First-principles data

When conduction electrons in Lu$_4$Sr$_3$O$_9$ [No. 155] is calculated with HSE06 with spin–orbit coupling, the highest power factor normalised by the relaxation time at room temperature is 2.7 ×10¹⁰ W/(m K² s), the highest power factor normalised by the relaxation time at 600 K is 7.2 ×10¹⁰ W/(m K² s) and the highest power factor normalised by the relaxation time at 900 K is 12 ×10¹⁰ W/(m K² s). We ran r²SCAN+rVV10 on TcCl$_4$ [No. 61] and found that its √⟨u²⟩ per Cartesian component for Tc at 0 K is 0.041 angstrom and its √⟨u²⟩ per Cartesian component for Cl at 0 K is 0.061 angstrom. When chalcopyrite GaAgS$_2$ is calculated with r2SCAN, the maximum phonon frequency is 389 cm⁻¹, the highest zone-centre LO frequency is 389 cm⁻¹, the average phonon frequency ⟨ω⟩ is 194 cm⁻¹, the Debye temperature from the mean phonon frequency is 373 K, the maximum phonon gap is 45 cm⁻¹ and the zero-point vibrational energy is 36.1 meV per atom. As measured, GaAgS2 (I-42d) has a Debye temperature of 255 K (T → 0 K). We ran r2SCAN on Ga$_2$ZnSe$_2$S$_2$ [No. 5] and found that its elastic tensor component C$_{11}$ is 103 GPa, its elastic tensor component C$_{12}$ is 37.5 GPa, its elastic tensor component C$_{13}$ is 11.4 GPa, its elastic tensor component C$_{22}$ is 74.4 GPa, its elastic tensor component C$_{23}$ is 36.5 GPa and its elastic tensor component C$_{33}$ is 85.5 GPa.